DFT results

According to r2SCAN+rVV10, the etch step (*Si)SiF3 + H(g) → *Si• + SiHF3(g) (H• breaking the last Si-Si back bond; once the site has reacted with 2 F2) on Si(100)(2×1)-F, one F atop each dimer atom (1.18 nm² cell) (remark: not checked against measurements) has a pre-reaction adsorption energy, negative for a bound state of -0.04 eV, a ΔE (separated reactants → separated products) of -1.59 eV, a reaction energy with products still adsorbed, relative to the separated reactants of -2.11 eV and an E_des of the gaseous product of 0.52 eV.